Computed values

| Crystal | Symmetry | Case | Functional | Remark | Result | experiment |
|---|---|---|---|---|---|---|
| Li8SrPt | Fm-3m | - | the learned potential PET-MAD, at its own relaxed structure and not DFT's | - | volume in a learned potential, at its own relaxed structure 23.75 Å³ per atom; formation energy in a learned potential, at its own relaxed structures -0.135 eV per atom; energy above rivals in a learned potential, at its own relaxed structures 73 meV per atom | - |
| ZrZnGa | P4/nmm | - | DFT-PBEsol | - | phonon-limited resistivity at 300 K 16.7 μΩ cm | - |
| lithium tellurite | Cmc2_1 | - | r2SCAN+rVV10 | - | calculated band gap 3.51 eV | - |
| Li4BN2(N3) | C2/m | - | DFT-HSE06 | - | volume 10.7 Å³/atom | - |
| Y2Zn3P4 | P6_3/mmc | - | DFT-r2SCAN | - | energy of formation -1.00 eV/atom | - |
| Al2UO6 | P-31m | temperature: 300 | Boltzmann equation in PET-OMat, on a structure that the potential relaxed and DFT didn't | - | mean lattice thermal conductivity at 300 K by the Boltzmann equation in a learned potential 18.88 W/(m K); lattice thermal conductivity in its best direction at 300 K by the Boltzmann equation in a learned potential 19.07 W/(m K); lattice thermal conductivity in its worst direction at 300 K by the Boltzmann equation in a learned potential 18.78 W/(m K); ratio of the best direction's lattice thermal conductivity to the worst's at 300 K by the Boltzmann equation in a learned potential 1.02; mean lattice thermal conductivity with one isotope of each element at 300 K by the Boltzmann equation in a learned potential 18.90 W/(m K); mean width of the phonons, as a share of their frequency, at 300 K by the Boltzmann equation in a learned potential 1.1 % | - |
| mercury tungstate | C2/c | - | r2SCAN+rVV10 | - | density 9.31 g/cm³; energy above competing phases -35 meV/atom; cohesive energy 5.16 eV/atom | density 9.212 g/cm³ (monoclinic) |
| Hg2Br | C2/m | - | r2SCAN+D4 | - | energy of formation -0.29 eV/atom | - |
| YBr3(ClO2)2 | P-1 | - | r2SCAN+rVV10 | - | net moment 0.00 μB/atom | - |
| Rb2LiYF6 | Fm-3m | - | DFT-HSE06 | - | static permittivity 10.4 | - |
| ThTeSe | Pnma | - | DFT-HSE06 | - | calculated band gap 0.53 eV | - |
| In5Sb4Te | I-4 | - | r2SCAN+rVV10 | - | volume 36.2 Å³/atom | - |
| CuGa2SiP3S | Pmn2_1 | temperature: 300 | Boltzmann equation in PET-MAD, on a structure that the potential relaxed and DFT didn't | - | mean lattice thermal conductivity at 300 K by the Boltzmann equation in a learned potential 12.59 W/(m K); lattice thermal conductivity in its best direction at 300 K by the Boltzmann equation in a learned potential 13.13 W/(m K); lattice thermal conductivity in its worst direction at 300 K by the Boltzmann equation in a learned potential 11.99 W/(m K); ratio of the best direction's lattice thermal conductivity to the worst's at 300 K by the Boltzmann equation in a learned potential 1.09; mean lattice thermal conductivity with one isotope of each element at 300 K by the Boltzmann equation in a learned potential 12.71 W/(m K); mean width of the phonons, as a share of their frequency, at 300 K by the Boltzmann equation in a learned potential 1.3 % | - |
| PdAgCd2 | Fm-3m | - | DFT-PBEsol | - | energy of formation -0.25 eV/atom | - |
| CaPdBi | F-43m | - | phonons alone in PBEsol, at 300 K | - | mean free path of electrons at 300 K 5.2 nm | - |
| CaC2-type yttrium dicarbide | - | - | r2SCAN+rVV10, from the optical spectrum | - | plasma energy of the free electrons 7.02 eV | - |
| LiPd4InGe | P4/mmm | pair: In Li | PET-MAD, in a cluster expansion on structures that the potential relaxed and DFT didn't | or higher | temperature of full disorder by a learned potential's cluster expansion 4000 K | - |
| WPd4Pt4 | I4/mmm | - | DFT-r2SCAN | - | volume 15.1 Å³/atom | - |
| SrMgIn2O5 | Cmcm | - | r2SCAN, averaged at 300 K | - | mean hole mass 4.10 mₑ | - |
| KBaSb | P-62m | - | DFT-HSE06 | - | calculated band gap 0.95 eV | - |
| LiBaPO4 | P31c | start: r²SCAN | GW (G0W0 from r2SCAN) | - | calculated band gap 7.52 eV | - |
| LiGeSbTe3 | P3_1 | - | DFT-HSE06 | - | calculated least direct gap 1.14 eV | - |
| P2Se2S | P1 | - | DFT-HSE06 | - | calculated least direct gap 2.32 eV | - |
| Cs2Sn2O3 | R-3m | - | r2SCAN+rVV10 | - | net moment 0.00 μB/atom | - |